Calculated properties

compound & space group & functional & result \\
\hline
N1 Sb2 Sr6 & P2$_1$/c, No. 14 & r²SCAN+rVV10 & electronic density of states N(E$_F$) with SO coupling 0.46 per eV per atom \\
Ba2 In4 Ni1 Pd1 & Amm2, No. 38 & DFT (r2SCAN) & real permittivity ε′ at 633 nm -1.8; imaginary part of the relative permittivity at 633 nm 12 \\
Br1 Cl1 H2 Rb4 & P2/m, No. 10 & r²SCAN + SOC & valence-band spin splitting 0.00 meV; α (VB spin splitting) 0.00 eV Å; conduction band spin-splitting energy 0.00 meV; conduction-band spin-splitting coefficient α 0.00 eV Å \\
Mn2As & Pnma & DFT (r2SCAN) & formation energy -0.33 eV atom⁻¹ \\
Ba1 Mg1 O2 & P3$_1$21, No. 152 & r²SCAN shifted to the HSE06 gap & ordinary refractive index at 589 nm 1.83; refractive index n in the crystallographic c direction at λ = 589 nm 1.84 \\
Cs2TlTiBr6 & P-1 & r²SCAN+U+rVV10 & on-site magnetic moment m_Ti 0.89 Bohr magnetons \\
In1 Mn2 Zr2 & Cmmm, No. 65 & DFT (r2SCAN) & CIELAB lightness L* 79; colour parameter a* 0.00; CIELAB b* (+ yellow, − blue) 2; CIELAB chroma C* 2 \\
Ir3ZnGa2 & P4/mmm & DFT (r2SCAN) & unscreened Drude ħω_p 5.91 eV; minimum unscreened ħω_p over polarizations 5.63 eV; lowest plasmon frequency 20.03 eV; solar absorptance of an opaque sample 45 %; T$_{vis}$ of a 10 nm film 30 %; bandwidth of hyperbolic dispersion 0.00 eV \\
Co1 Si2 Y1 & Cmcm, No. 63 & DFT (r2SCAN) & NN Co–Si separation 2.20 Å; NN Y–Si separation 3.01 Å \\
Y2NbIr4Ge3 & P-4m2 & DFT (r2SCAN) & imaginary part of the interband dielectric function at 0.5 eV 54; imaginary part of the interband dielectric function at 0.75 eV 25; imaginary part of the interband dielectric function at 1 eV 23; imaginary part of the interband dielectric function at 1.25 eV 18; imaginary part of the interband dielectric function at 1.5 eV 16; imaginary part of the interband dielectric function at 2 eV 14 \\
H1 Si1 Te1 & C2/m, No. 12 & r²SCAN+rVV10 & centre of gravity of the occupied Te 5p states with respect to the top of the valence band -2.18 eV \\
Fe4 Ir1 W1 & F-43m, No. 216 & DFT (r2SCAN) & volume 12.4 Å^3/atom \\
Al1 Bi3 Te6 & Cmc2$_1$, No. 36 & r²SCAN+rVV10 & calculated smallest direct band-gap energy E$_g$,dir 0.77 eV; calculated E$_g$^SOC 0.29 eV \\
Cu6 Pd1 Sn1 & P-6m2, No. 187 & DFT (r2SCAN) & electronic density of states N(E$_F$) with SO coupling 0.26 per eV per atom \\
Cu2 Pd2 Pt3 & C2/m, No. 12 & DFT (r2SCAN) & unscreened plasma frequency 4.55 eV; RMS Fermi velocity 3.56 ×10⁵ m/s; λ × ρ$_0$ 9.87 ×10⁻¹⁶ Ω m²; smallest intraband plasma frequency 3.29 eV; largest principal value of ω$_p$ 6.19 eV; ρλ product along the best axis 5.72 ×10⁻¹⁶ Ω m² \\
Cu1 La1 P2 Rh1 & I-4m2, No. 119 & DFT (r2SCAN) & number of electrons in occupied 3d states per Cu atom 9.7; Cu 3d-band center vs. E$_F$ (occupied states) -3.59 eV; number of electrons in occupied 3p states per P atom 3.6; P 3p-band center vs. E$_F$ (occupied states) -4.59 eV \\